First-principles data

Compound	Symmetry	Case	Functional	Remark	Result
wurtzite GaN	-	Al–F complex (Al_Ga–F_N), charge +1, spin 1/2, about Cs symmetry, nucleus: N with 4 Ga at 1.94 to 1.95 Å, 1.94 Å from the atom with the most spin, mean of 2 alike	DD-PBE0 on HSE06 geometries	this charge is never the stable one	¹⁴N isotropic hyperfine coupling constant 18.4 MHz; dipolar hyperfine coupling T of ¹⁴N (A∥ = A_iso + 2T) 2.28 MHz; N↑ − N↓ in the atom's Voronoi cell 0.049 electrons
wurtzite AlN	P6_3mc	Mg–vacancy complex (Mg_Al–V_N), charge -1, spin 1/2, about Cs symmetry, nucleus: N with 4 Al at 1.88 to 1.90 Å, 1.9 Å from the atom with the most spin, mean of 2 alike	HSE06	-	¹⁴N isotropic hyperfine coupling constant 12.7 MHz; dipolar hyperfine coupling T of ¹⁴N (A∥ = A_iso + 2T) 1.12 MHz; ¹⁴N NQCC 0.13 MHz; η 0.87; N↑ − N↓ in the atom's Voronoi cell 0.025 electrons; integrated s spin density inside the atomic PAW sphere 0.004 electrons